HSE06 gives a Si atom (bonded to 1 H at 1.46 Å, 2 O at 1.62 to 1.65 Å and 1 N at 1.72 Å; bonded to the added H; 1.8 Å into the amorphous SiO2 from the interface at the Si face (0001) of 4H-SiC) at an O vacancy with added 2 H (charge 0; 1.3 Å into the amorphous SiO2 from the interface at the Si face (0001) of 4H-SiC) in a stack of nitrided SiO2 layer on the basal faces of 4H-SiC (remark: one small model of the interface) an intrinsic-atomic-orbital (IAO) charge of Si (ground state) of 1.46 e.